Computed values

Task: estimate the r²SCAN+U result for MnSc3O7 in #4.
Answer: largest magnetic moment from the spin density integrated over an atomic sphere 2.55 μB

Q: What does r²SCAN+U give for Ba3YMo2O9 in #12?
A: The largest magnetic moment from the spin density integrated over an atomic sphere is 0.79 μB.